{"formula": "wurtzite-structure GaN containing 12.5 at.% zinc and 4.17 at.% tungsten relative to total cations", "case": "stress-free, one quasi-random Ga40Zn6W2N48 cell, uniform polarization reversal through the layered hexagonal structure", "xc": "HSE06 on r2SCAN+rVV10 geometries", "computed bandgap energy (at the transition state) [eV]": 2.17}
{"formula": "AlH2F on Al-terminated D0₂₃-ZrAl3(110)", "xc": "rev-vdW-DF2", "vibrational zero-point energy change accompanying adsorption [eV]": 0.04, "net Bader charge of the adsorbate [e]": -1.08, "work function shift on adsorption at 1 adsorbate per 1.47 nm² [eV]": 0.28, "top harmonic vibrational frequency of the adsorbed species [cm^-1]": 1838}